Computed values

Crystal & Space group & Functional & Volume [Å3/atom] \\
\hline
CsNa4Hg3F12 & Im-3 & r2SCAN meta-GGA & 15.0 \\